orthorhombic ThBa₂Te₄ (Pbam, no. 55) (temperature: 900, bands: hse06, carriers: electrons, doping: 19) was studied in phonons at Γ and the response to a field (r2SCAN+rVV10), where its ε_static as supplied to AMSET equals 12.9 and its effective polar phonon frequency in energy units equals 17 meV. Within r2SCAN meta-GGA, cubic AgHf₃ (Pm3̄m, no. 221) is found to have a ΔH_f of 0.14 eV per atom. Within r2SCAN meta-GGA, tetragonal MgNa₃P (P4/nmm, no. 129) is found to have a rigidity modulus of 10 GPa and a Young's modulus of 26 GPa. Within HSE06 hybrid DFT, Mg2SiO4 (Fd-3m) is found to have a calculated E_g^dir of 7.00 eV. Measurements on Mg2SiO4 (forsterite, Pnma) find a band gap of 8.4 eV (single crystal). a (101̄0)-oriented hexagonal Tc surface (P6₃/mmc, no. 194) was studied in r2SCAN meta-GGA, where its workfunction equals 4.63 eV. Within r2SCAN+U, monoclinic CuCaO₂ (C2/m, no. 12) is found to have a ΔH_f of -2.02 eV per atom. Within r2SCAN, for the best-conducting or the mean polarisation, hexagonal C₁₄H₃F₄ (P6̄, no. 174) is found to have an energy of the first plasmon for the polarisation of highest conductivity or averaged over polarisations of 1.82 eV. Within r2SCAN meta-GGA, the (001) surface of CdTi2O5 (Cmcm) is found to have an IP of 6.69 eV. CsXeF5 (Pnma) was studied in DD-r2SCANH with spin-orbit coupling, where its difference between the lowest direct and fundamental band gaps (E_dir − E_g) in DD-r2SCANH equals 0.10 eV. Within HSE06 hybrid DFT, tetragonal ZnBa₂N₂ (I4/mmm, no. 139) is found to have a calculated E_g^dir of 1.34 eV. monoclinic SOF₂ (P2₁/c, no. 14) was studied in HSE06+D3, where its magnetic moment equals 0.00 μB/atom. Within HSE06 hybrid DFT, rhombohedral Sc₂NaPS₂ (R3̄m, no. 166) is found to have a calculated VBM–CBM gap of 0.95 eV.